## H-covered Ge(110), reaction Ga(CH3)3(g) + H* → Ga(CH3)2* + CH4(g) (exchange with a surface group; the two bonds swap partners) at a surface Ge atom, 1.36 nm² cell
r²SCAN+rVV10 results
Ga-Ge distance at the transition state (a bond that the reaction forms): 2.78 Å
C-H distance at the transition state (a bond that the reaction forms): 1.57 Å
Ga-C distance at the transition state (a bond that the reaction breaks): 2.14 Å
Ge-H distance at the transition state (a bond that the reaction breaks): 1.95 Å
lower bound on the transition state's imaginary frequency: 1159 cm-1